Calculated properties

NH2(a) + O(a) → NH(a) + OH(a) on tetragonal MoSi2(112) (Si-terminated) by optB88-vdW//rev-vdW-DF2 (remark: not checked against measurements) → reaction energy (each species adsorbed separately) 0.00 eV
α-cristobalite SiO2(101) surface with 4.9 single silanol groups per nm², Ga atom (in CH4GaO; bonded to O and C, and to 2 O of the surface) of the adsorbed product of the step O-GaMe2* + H2O → O-GaMe(OH)* + CH4 (earlier: GaMe3 binds at O-H and loses Me as CH4), coverage 0.61 per nm² by PBEsol ΔSCF on r²SCAN+rVV10 geometries (remark: not checked against measurements; the product may have lower forms) → core-level Ga 2p3/2 binding-energy shift (relative to Ga bonded to 3 C in gaseous GaMe3) 0.41 eV
Si, substitutional Sn impurity neighboring an interstitial N atom, charge +1, Cs symmetry by RPBE at r²SCAN's lattice (remark: the structure may be metastable in r2SCAN) → mean distance from N to 3 Si neighbours (for the defect's N, 64-site cell, one k-point) 1.749 Å
wurtzite GaN doped with 50% Er on the cation sites, stress-free, one quasi-random Ga24Er24N48 cell, single domain by LDA (remark: not checked against measurements) → piezoelectric constant e33 2.50 C/m², piezoelectric constant e31 -0.52 C/m², piezoelectric constant e15 -0.15 C/m², piezoelectric constant e31,f of a clamped film -2.37 C/m²